DFT results

* LiCo2Si [Fm-3m], (331) surface, no spin: r²SCAN work function 3.78 eV
* (103)-oriented Ta3SeS8 surface [P21/m, #11]: r2SCAN+rVV10 work function 5.24 eV
* (20-1)-oriented monoclinic niobium(IV) telluride surface: r2SCAN+rVV10 work function 5.04 eV
* CsAu4Ga4 [I4/m], (310) surface: r²SCAN work function 3.46 eV